At the r2SCAN+rVV10 level, a shorted capacitor of polar (Pca21) Hf0.5Zr0.5O2 (111) between Ru(0001) electrodes (6 cation planes thick, ordered alloy, hcp Ru strained to fit the film, abrupt single-domain model, polarization counted from cubic fluorite, with 1/2 O removed for each outermost cation at its top interface, polarized toward the top interface) (remark: not checked against measurements) shows a ΔΦ_Bn (top interface, vs. stoichiometric interface) of -0.44 eV.

At the PBEsol on r2SCAN+rVV10 geometries level, a shorted capacitor of polar (Pca21) Hf0.5Zr0.5O2 (001) between W(110) electrodes (8 cation planes thick, ordered alloy, bcc W strained to fit the film, abrupt single-domain model, polarization counted from cubic fluorite, with 1/2 O removed and 1/2 N added for each outermost cation at its top interface, polarized away from the top interface) (remark: not checked against measurements) shows a ΔΦ_Bn (top interface, vs. stoichiometric interface) of 0.05 eV.

According to LDA on r2SCAN+rVV10 geometries, a shorted capacitor of polar (Pca21) Hf0.5Zr0.5O2 (001) between Ti-ended TiN(111) electrodes (8 cation planes thick, ordered alloy, rock-salt TiN strained to fit the film, abrupt single-domain model, polarization counted from cubic fluorite, with 1/6 O added for each outermost cation at its top interface, polarized away from the top interface) (remark: not checked against measurements; the film became distorted at an interface; the reference film became distorted at an interface) has a ΔΦ_Bn (top interface, vs. stoichiometric interface) of -0.05 eV.

At the RPBE on r2SCAN+rVV10 geometries level, a shorted capacitor of polar (Pca21) Hf0.5Zr0.5O2 (001) between Mo(110) electrodes (8 cation planes thick, ordered alloy, bcc Mo strained to fit the film, abrupt single-domain model, polarization counted from cubic fluorite, with La in place of all the outermost cations and 1/2 O removed for each outermost cation at its top interface, polarized toward the top interface) (remark: not checked against measurements) shows a ΔΦ_Bn (top interface, vs. stoichiometric interface) of 0.10 eV.

At the TASK on r2SCAN+rVV10 geometries level, a short-circuited SrRuO3/PbTiO3/SrRuO3 (001) capacitor with a tetragonal P4mm film and SrO-terminated electrodes (17 cation planes thick, ending in TiO2, cubic perovskite SrRuO3 strained to fit the film, abrupt single-domain model, with Zr in place of all the outermost cations at its top interface, polarized away from the top interface) (remark: not checked against measurements; sensitive to spin; carriers spilled into the film in r2SCAN+rVV10, so barriers and fields reflect a pinned band edge, not the interface; sensitive to spin in the reference capacitor; carriers spilled into the film in r2SCAN+rVV10, so barriers and fields reflect a pinned band edge, not the interface in the reference capacitor) shows a ΔΦ_Bn (top interface, vs. stoichiometric interface) of -0.52 eV.

According to RPBE on r2SCAN+rVV10 geometries, a wurtzite Al0.67Sc0.33N(0001) capacitor with short-circuited Pt(111) electrodes (8 cation planes thick, ordered alloy with zigzag chains of the rarer cation, fcc Pt strained to fit the film, abrupt single-domain model, with Al in place of all the outermost cations at its top interface, polarized toward the top interface) (remark: not checked against measurements) has a ΔΦ_Bn (top interface, vs. stoichiometric interface) of -0.29 eV.

According to PBEsol on r2SCAN+rVV10 geometries, a wurtzite Al0.67Sc0.33N(0001) capacitor with short-circuited Al(111) electrodes (8 cation planes thick, ordered alloy with zigzag chains of the rarer cation, fcc Al strained to fit the film, abrupt single-domain model, with 1/3 F added for each outermost cation at its top interface, polarized away from the top interface) (remark: not checked against measurements; an electrode reconstructed; an electrode reconstructed in the reference capacitor) has a ΔΦ_Bn (top interface, vs. stoichiometric interface) of 0.64 eV.

According to r2SCAN+rVV10, a shorted capacitor of tetragonal (P4mm) PbTiO3 (001) between Pt(001) electrodes (17 cation planes thick, ending in PbO, fcc Pt strained to fit the film, abrupt single-domain model, with Ca in place of all the outermost cations at its top interface, polarized toward the top interface) (remark: not checked against measurements; carriers spilled into the film in r2SCAN+rVV10, so barriers and fields reflect a pinned band edge, not the interface) has a ΔΦ_Bn (top interface, vs. stoichiometric interface) of -1.28 eV.